{"formula": "Bi3Pt2Sb", "sg": "R-3, #148", "xc": "GGA-PBEsol", "cell parameter a [Å]": 9.285, "lattice parameter c [Å]": 11.85}